First-principles data

- Si–N bond-breaking reaction between HF and Si(OH)F2-NHSiH3 (silicon nitride in the cluster approximation) under aqueous conditions, 3 further explicit waters, etchant at 1 mol/L, associative path: ωB97M-V/SMD//B3LYP-D4 (remark: this method missed its lab check; no saddle was found, so a constrained structure stands in for it) Gibbs energy of the third transition state relative to the separated reactants (Si-N breaks, 25 °C) -5.4 kJ/mol
- H-terminated Si(100)-(2×1), one H per surface dimer atom, reaction SiMe3(NMe2) → SiMe3* + NMe2* (opening one of the surface's Si-Si bonds; SiMe3(NMe2) = (dimethylamino)trimethylsilane), 1.18 nm² cell: optB88-vdW//r2SCAN+rVV10 (remark: r2SCAN+rVV10 missed its lab check on barriers) activation barrier (from the adsorbed state) 1.95 eV, transition-state energy (relative to the separated reactants) 1.34 eV
- gas-phase dissociative ionization e⁻ + 2-C4F8 → CF3CFCFCF2 + F⁺ + 2 e⁻, parent molecule: (E)-octafluoro-2-butene: B2GP-PLYP-D3(BJ)//ωB97X-D3(BJ) (remark: this method's mean absolute error is over its lab check's limit) thermochemical threshold energy at 0 K 22.18 eV
- shorted capacitor of polar (Pca21) Hf0.5Zr0.5O2 (001) on Ti-ended TiN(111) and under W(110), 8 cation planes thick, ordered alloy, rock-salt TiN and bcc W strained to fit the film, abrupt single-domain model, polarization counted from cubic fluorite, polarized toward the top interface, at the interface that the polarization points toward: r2SCAN+rVV10 (remark: not checked against measurements) areal density of contacts from the film's Hf to the electrode's W 15.1 per nm², shortest length of contacts from the film's Hf to the electrode's W 2.83 Å, mean length of contacts from the film's Hf to the electrode's W 3.29 Å
- RP-type layered perovskite Sr3Zr2O7, (001) film at +2% biaxial strain, space group Cmc21, the ideal Ruddlesden-Popper cell's axes a ≤ b: DFT-LDA (remark: the same calculation in PBEsol on the r2SCAN+rVV10 structure missed its lab check) optical permittivity along a 4.37, optical permittivity along b 4.37, optical permittivity along c 4.31
- Co in P63/mmc, cleavage through a sheet of P on Co sites in the (0001) plane, 4.78 P per nm² or 1 per 4 primitive cells of the plane, neutral cell, cut between atomic planes 1.98 Å apart: r2SCAN+rVV10 on rescaled PBEsol geometries (remark: the same calculation in PBEsol missed its lab check) change in the relaxed work of separation per P atom (its segregation energy from the crystal to the new surface, negative if it embrittles) -1.09 eV, relative change in the relaxed work of separation (from the pure crystal's) -16.4 %
- one Ga atom on free-standing pristine monolayer 1H-WS2: RPBE on r2SCAN+rVV10 geometries (remark: the same calculation in r2SCAN+rVV10 missed its lab check) binding energy (at its deepest site, against the free atom, positive if bound) 0.30 eV, energy relative to the free atom (at the transition state for passing through) 5.76 eV
- W(110) with its terrace covered by 0.9 Br per nm², etch step *W + *Br → WBr(g) (the W is an adatom, and takes Br from the terrace), 1.13 nm² cell: transition-state theory on r2SCAN+rVV10 (remark: not checked against measurements; a higher saddle may lie on the way; the products lie above the transition state) log10 of the rate constant of crossing the barrier in s⁻¹ (25 °C) 4.6, log10 of the rate constant of crossing the barrier in s⁻¹ (250 °C) 8.1, log10 of the rate constant of crossing the barrier in s⁻¹ (600 °C) 9.9
- single-silanol-terminated (101) surface of α-cristobalite SiO2 with a hydroxyl density of 4.9 nm⁻², etch step (*O)3Si(CH3) + H(g) → (*O)3Si(CH2•) + H2(g) (H• taking H), 1.63 nm² cell: rev-vdW-DF2//r2SCAN+rVV10 (remark: not checked against measurements) adsorption energy before reaction (negative if bound) -0.09 eV, reaction energy (from the separated reactants to the separated products) -0.10 eV, reaction energy (from the separated reactants to the adsorbed products, before desorption) -0.17 eV, desorption energy of the gaseous product 0.06 eV
- Ce-doped antipolar orthorhombic Pbca ZrO2 with 6.25% of the cation sites occupied by Ce, clamped to the polar phase's (111) plane at -2% biaxial strain, in its own lowest orientation, one quasi-random Zr30Ce2O64 cell: DFT (PBEsol) (remark: not checked against measurements) shortest edge of the pseudocubic cell 5.025 Å, middle edge of the pseudocubic cell 5.061 Å, longest edge of the pseudocubic cell 5.224 Å
- SiGe (F-43m) with Al replacing 3.12% of the Si atoms (7.3×10²⁰ cm⁻³), ordered alloy, periodic array of neutral dopants, at the undoped r2SCAN lattice, no spin-orbit coupling: LAK on r2SCAN geometries (remark: the same calculation in HSE06 missed its lab check) calculated change in the band gap (undoped host with as many holes in jellium) 0.015 eV, optical effective mass (undoped host with as many holes in jellium) 0.335 m_e, unscreened plasma energy (undoped host with as many holes in jellium) 1.74 eV
- aluminium nitride (AlN), As(i), charge -1: PBEsol (partly with r2SCAN force constants) + T-matrix (remark: not checked against measurements; the defect's scattering is probably a little low; a weak resonance can come from the cell's size; rough, as an atom is too loosely held to be harmonic) resonant phonon-scattering frequency 1.8 THz
- an adatom of Al on free-standing monolayer 2H-MoS2: HSE06 hybrid DFT (remark: such sites, shapes and spins missed their lab check) net spin moment (charge +1) 0.0 μB, distance from the Al atom to its nearest neighbour, S (charge +1) 2.65 Å, height of the Al atom above the sheet's outer atomic plane (charge +1) 1.90 Å, Bader charge of the Al atom (charge +1) 0.98 e, net spin moment (charge 0) 1 μB, distance from the Al atom to its nearest neighbour, S (charge 0) 2.60 Å
- the gas-phase reaction Rh(EtCp)(cod) + NH3 → Rh(NH2)(cod) + EtCpH, cod: 1,5-cyclooctadiene: transition-state theory on PBE0-D3(BJ) (remark: not checked against measurements; the saddle lies below the separated products; the barrier from the reactants' complex may be much higher) log10 of the rate per molecule in s⁻¹ under 100 Pa of the co-reactant (200 °C) -13.6, log10 of the rate per molecule in s⁻¹ under 100 Pa of the co-reactant (300 °C) -10.8, log10 of the rate per molecule in s⁻¹ under 100 Pa of the co-reactant (400 °C) -8.9
- gaseous NFCl, name: chlorofluoronitrogen: PBE0-D3(BJ)//ωB97X-D3(BJ) (remark: not checked against measurements) vertical ionization energy 11.11 eV, adiabatic ionization energy 10.79 eV, vertical electron affinity 1.00 eV
- the gas-phase dissociation SbCl4⁺ → SbCl3 + Cl⁺: ωB97M-V//ωB97X-D3(BJ) (remark: not checked against measurements) dissociation energy at 0 K 5.68 eV
- single Sn atom on Se-deficient freestanding monolayer 1H-MoSe2, one Se atom removed from the top surface, where it lands from above, in a periodic sheet of 80 atoms: HSE06+rVV10 on r2SCAN+rVV10 geometries highest filled level relative to the vacuum (on the atom's side) -5.66 eV, lowest empty level relative to the vacuum (on the atom's side) -4.54 eV
- F/Ru(0001) with 4.0 F atoms nm⁻² adsorbed on the originally clean surface, reaction 1/2 F2(g) → F(surface), 0.76 nm² cell: rev-vdW-DF2//r2SCAN+rVV10 (remark: r2SCAN+rVV10 missed its lab check) mean reaction energy (from zero up to this coverage) -3.09 eV, mean reaction energy (from 1.3 per nm² up to this coverage) -3.09 eV
- OH-terminated amorphous Ta2O5 (4.7 OH nm⁻²), reaction Ru(EtCp)2 → Ru(EtCp)* + EtCp* (Ru(EtCp)2 = bis(ethylcyclopentadienyl)ruthenium), 1.27 nm² cell, gas at 10 Pa: transition-state theory on ωB97M-V//r2SCAN+rVV10 (remark: r2SCAN+rVV10 missed its lab check on sticking probabilities; a lower path may exist; one patch of a glass that a learned potential made; the product can fall back, so it assumes a further step that takes 1 s; the slab has a lower form; with estimated vibrations) log10 of the net rate per site in s⁻¹, ignoring competing reactions (150 °C) -32.6, log10 of the net rate per site in s⁻¹, ignoring competing reactions (250 °C) -27.2, log10 of the net rate per site in s⁻¹, ignoring competing reactions (350 °C) -25.2, log10 of the net rate per site in s⁻¹, ignoring competing reactions (450 °C) -23.8
- solid Fe(C8H7F3NOS)2(OtBu) (C8H7F3NOS has SMILES Cc1nc(C=C([O-])C(F)(F)F)sc1C), molecular crystal, space group P-1, 2 formula units per primitive cell: r2SCAN-D4//rev-vdW-DF2 (remark: the same calculation in rev-vdW-DF2 missed its lab check on differences between like compounds) static sublimation energy (no vibrations) 168.3 kJ/mol, sublimation enthalpy at 298 K (estimated as the static energy minus 2RT) 163.3 kJ/mol, D4 dispersion part of the static sublimation energy 105.8 kJ/mol
- Ge(111), with one Cl on each top Ge atom, etch step (*Ge)3GeCl + HCl(g) → (*Ge)2GeCl2 + *GeH (HCl breaking the Ge-Ge back bond), 1.25 nm² cell: transition-state theory on rev-vdW-DF2//r2SCAN+rVV10 (remark: r2SCAN+rVV10 missed its lab check on barriers) log10 of the rate of crossing the barrier in s⁻¹ (from the gas at 1 Torr, per free site, 25 °C) -35.3, log10 of the rate of crossing the barrier in s⁻¹ (from the gas at 1 Torr, per free site, 250 °C) -19.1, log10 of the rate of crossing the barrier in s⁻¹ (from the gas at 1 Torr, per free site, 600 °C) -10.3, log10 of the rate constant of crossing the barrier in s⁻¹ (from the adsorbed state, 25 °C) -28.7
- hydroxylated α-Al2O3(0001), with 15.3 bridging OH per nm², C atom (in C2H7OSi; bonded to 3 H and Si; one of 2 alike) of the adsorbed product of the step O-SiMe2(NMe2)* + H2O → O-SiMe2(OH)* + HNMe2 (earlier: SiMe2(NMe2)2 binds at O-H and loses NMe2 as HNMe2), coverage 0.73 per nm²: PBEsol ΔSCF on r2SCAN+rVV10 geometries (remark: its lab check passed, but had no case like this; the product may have lower forms) core-level C 1s binding energy (from the vacuum level of the adsorbate-free surface, calibrated to one measured line) 288.48 eV
- gas-phase dissociative electron attachment e⁻ + Mg(NMe2)(OH) → Mg(OH)⁻ + NMe2: PBE0-D3(BJ)//ωB97X-D3(BJ) (remark: not checked against measurements) thermochemical threshold energy at 0 K 1.53 eV
- a-InGaZnO4 (cooling rate 270 K/ps), Zn atom (with a share of the trapped electrons; neighbours O at 1.98, 2.05 and 2.23 Å; nearest metal In at 2.66 Å; 1.99 Å from the defect) at an O vacancy holding one H (charge -1; as H on metal; the missing O was bonded to 2 In, 1 Ga and 1 Zn; nearest metals In at 1.9 Å, Ga at 1.9 Å, Zn at 2.0 Å, In at 2.7 Å and Ga at 3.6 Å): HSE06 ΔSCF on r2SCAN geometries (remark: not checked against measurements; a learned potential made the glass; it may ionize in a larger cell; metals trap two of the electrons, and in HSE06 such forms are almost never as stable as charge +1; without the cell's charged background, about 0.2 eV higher per unit of positive charge) core-level Zn 2p binding-energy shift (relative to its element's mean in the defect-free film) 0.12 eV